Within PBEsol+U, CoO6Zn5 in Cm (remark: not the ground state) is found to have a largest local magnetic moment (spin contribution) of 2.682 μ_B.